compound, space group, functional, average DOS within approximately ±0.2 eV of the Fermi level [states/eV per atom], spin polarization near the Fermi level [%], largest single-site spin moment (m_max) [Bohr magnetons]
VMoS2Se2, P-6m2, PBE+D3(BJ), 0.246, -6.26, 0.778